Calculated properties

IrRuMgGe (F-43m, #216) by WC (remark: doubtful: it includes the strain energy of another functional's geometry) → E_f -0.3 eV per atom
IrKS2 (R3m, #160), (11-20) face, 5.5 Å film by r2SCAN meta-GGA → mean NN distance 2.503 Å, separation of the film's two opposite outermost atomic planes 4.863 Å, minimum interatomic distance 2.280 Å
BaPdAs, (11-20) film, about 9 Å thick, with Co for the outermost Pd by PBEsol+DMFT → maximum dynamically screened moment of a d shell in the paramagnetic state 1.786 Bohr magnetons, max. instantaneous d moment 1.917 Bohr magnetons
spinel zinc gallate, point defect Ir_Zn, 1 in 4 by HSE06 hybrid DFT (remark: doubtful) → calculated widest band gap in the vicinity of the Fermi level 1.771 eV